- HfZrO4 (HZO) (No. 65), Al dopant on a Zr site: DD-RSH-CAM shortest Al–O separation, defect charge +3 1.72 Å, distance of the Al atom from the lattice site, charge +3 0.63 Å, shortest Al–O separation, defect charge +2 1.80 Å, distance of the Al atom from the lattice site, charge +2 0.33 Å, shortest Al–O separation, defect charge 0 1.88 Å, distance of the Al atom from the lattice site, charge 0 0.16 Å
- WO3 (tungsten trioxide) (No. 14), Al interstitial: DD-RSH-CAM (remark: this charge state isn't settled) shortest Al–O separation, defect charge +3 1.92 Å, shortest Al–O separation, defect charge +2 1.93 Å